1. substitutional B on the Ti site in amorphous TiN, averaged over sites: RPBE on r2SCAN geometries (remark: not checked against measurements; a learned potential made the glass; some hops differ from the host atom's; only 2 sites gave a value; sites were chosen for an easy hop of the host's atom) binding energy to a neighbouring Ti vacancy (positive if they attract) 0.42 eV, activation energy of the vacancy hop relative to Ti's own (barrier difference less binding) -0.09 eV
2. substitutional Zn on the Ti site in amorphous Ru50Ti50, averaged over sites: DFT-r2SCAN (remark: not checked against measurements; a learned potential made the glass; only 1 site gave a value; sites were chosen for an easy hop of the host's atom) binding energy to a neighbouring Ti vacancy (positive if they attract) 0.02 eV, barrier to hop into a neighbouring Ti vacancy 0.99 eV
3. substitutional Ga on the Ti site in amorphous TiSi, averaged over sites: RPBE on r2SCAN geometries (remark: not checked against measurements; a learned potential made the glass; some hops differ from the host atom's; only 2 sites gave a value; sites were chosen for an easy hop of the host's atom) binding energy to a neighbouring Ti vacancy (positive if they attract) -0.31 eV
4. Sb on Ti's site in amorphous TiSi, mean over sites: DFT-r2SCAN (remark: not checked against measurements; a learned potential made the glass; some hops differ from the host atom's; sites were chosen for an easy hop of the host's atom) binding energy to a neighbouring Ti vacancy (positive if they attract) -0.07 eV